DFT results

compound & case & functional & remark & result \\
\hline
rutile TiO2 supercell (8 formula units) with 1 Dy and 1 Ta substituting for Ti atoms & lowest-energy configuration found, relaxed at zero stress, space group Cm, ideal rutile axes a ≤ b, single domain, clamped, 0 K & LDA & the same calculation in r2SCAN+rVV10 missed its lab check; the cell is polar, so this may be a frozen ferroelectric's response; its symmetry isn't settled; undoped rutile TiO2 comes out much too soft & mean static relative permittivity 114; static κ along the a axis 121; static κ along the b axis 121; static k value in the c direction 98.2 \\
yttrium and tantalum co-doped tetragonal-phase Hf0.5Zr0.5O2 (P42/nmc), at 6.25% and 6.25% of cation sites, respectively & 0 GPa, Hf14Zr14Y2Ta2O64 quasirandom supercell, single configuration & r²SCAN & the same calculation in r2SCAN+rVV10 missed its lab check; linear only in small fields & mean static relative permittivity at constant strain 60.8; lowest principal static dielectric constant at constant strain 20.1; intermediate principal clamped static permittivity ε^S 73.8; largest principal static dielectric constant at fixed strain 88.5 \\
RP-type layered perovskite Sr3Ti2O7 & (001)-oriented single-domain I4/mmm film, misfit strain um = 0%, parent RP axes ordered a ≤ b, 0 K, fixed-strain boundary conditions & LDA & the same calculation in r2SCAN+rVV10 missed its lab check & mean static relative permittivity 89.9; total (electronic + ionic) out-of-plane dielectric constant 27.0; static κ along the a axis 121; static κ along the b axis 121; static k value in the c direction 27.0 \\
(Y, Ta) co-doped monoclinic HfO2 (P21/c) with 6.25% Y and 6.25% Ta on the cation sites & film constrained in plane to the (001) net of the polar phase, biaxially strained by +2%, own lowest-energy orientation, alloy modeled by one Hf28Y2Ta2O64 SQS & GGA-PBEsol & not checked against measurements & mean static relative permittivity at constant strain 18.8; clamped static ε⊥ with the long axis and the twofold axis in-plane 21.6; average ion-clamped dielectric constant ε∞ 4.97; lowest principal static dielectric constant at constant strain 15.6; intermediate principal clamped static permittivity ε^S 19.0; largest principal static dielectric constant at fixed strain 21.7 \\
Ge-substituted rutile TiO2 (1 Ge_Ti per 8-f.u. cell) & monodomain P1 film, (101) orientation, epitaxially clamped to SnO2, axes of the rutile aristotype, constant-strain response at 0 K & LDA & the same calculation in r2SCAN+rVV10 missed its lab check; the cell is polar, so this may be a frozen ferroelectric's response; undoped rutile TiO2 comes out much too soft & mean static relative permittivity 68.2; total (electronic + ionic) out-of-plane dielectric constant 71.2; static κ along the a axis 59.1; static κ along the b axis 65.2; static k value in the c direction 80.1 \\
P21/c HfO2 & 0% biaxial strain relative to the polar phase's (111) plane, lowest-energy orientation for this phase & r²SCAN & not checked against measurements; the monoclinic phase is strongly distorted & mean static relative permittivity at constant strain 25.4; clamped out-of-plane static permittivity, long axis ≈55° and twofold axis ≈55° from the film normal, normal within its acute angle 20.7; average ion-clamped dielectric constant ε∞ 4.53; lowest principal static dielectric constant at constant strain 15.3; intermediate principal clamped static permittivity ε^S 23.2; largest principal static dielectric constant at fixed strain 37.8 \\
tetragonal (P42/nmc) ZrO2 with Gd on 6.25% of the cation sites and compensating vacancies on 1.56% of the O sites & stress-free, one quasi-random Zr30Gd2O63 cell & HSE06 & the same calculation in r2SCAN+rVV10 missed its lab check & mean static relative permittivity at constant strain 44.6; lowest principal static dielectric constant at constant strain 21.3; intermediate principal clamped static permittivity ε^S 55.3; largest principal static dielectric constant at fixed strain 57.1 \\
perovskite LaAlO3 & (001) film at -3% biaxial strain, space group I4/mcm, pseudocubic axes a ≤ b, single domain at 0 K and fixed strain & r2SCAN+rVV10 with PBEsol's Born charges and ε∞ & not checked against measurements & mean static relative permittivity 23.1; total (electronic + ionic) out-of-plane dielectric constant 30.2; static κ along the a axis 19.6; static κ along the b axis 19.6; static k value in the c direction 30.2 \\
monoclinic P21/c ZrO2 with 6.25% cation-site Sr doping and 3.12% of O sites vacant for charge compensation & 0 GPa, Zr30Sr2O62 quasirandom supercell, single configuration & r²SCAN & - & mean static relative permittivity at constant strain 21.0; lowest principal static dielectric constant at constant strain 17.9; intermediate principal clamped static permittivity ε^S 21.3; largest principal static dielectric constant at fixed strain 23.9 \\
monoclinic (P21/c) Hf0.5Zr0.5O2 with Ga on 6.25% of the cation sites and F on 3.12% of the anion sites & stress-free, one quasi-random Hf15Zr15Ga2O62F2 cell & HSE06 & - & mean static relative permittivity at constant strain 17.8; lowest principal static dielectric constant at constant strain 15.1; intermediate principal clamped static permittivity ε^S 18.7; largest principal static dielectric constant at fixed strain 19.5 \\
tetragonal (P42/nmc) Hf0.5Zr0.5O2 with Al on 3.12% of the cation sites and Ta on 3.12% of the cation sites & stress-free, one quasi-random Hf15Zr15AlTaO64 cell & GGA-PBEsol & the same calculation in r2SCAN+rVV10 missed its lab check; the cell is held, and may deform if free; functionals disagree widely & mean static relative permittivity at constant strain 65.1; lowest principal static dielectric constant at constant strain 19.3; intermediate principal clamped static permittivity ε^S 64.1; largest principal static dielectric constant at fixed strain 112.0 \\
perovskite polymorph of SrTiO3 & (110) film clamped to the lattice of SrMoO3, space group Cc, pseudocubic axes a ≤ b, single domain at 0 K and fixed strain & LDA & the same calculation in r2SCAN+rVV10 missed its lab check; the cell is polar, so this may be a frozen ferroelectric's response; omits the quantum motion that keeps real SrTiO3 non-polar & mean static relative permittivity 298; total (electronic + ionic) out-of-plane dielectric constant 261; static κ along the a axis 388; static κ along the b axis 367; static k value in the c direction 138 \\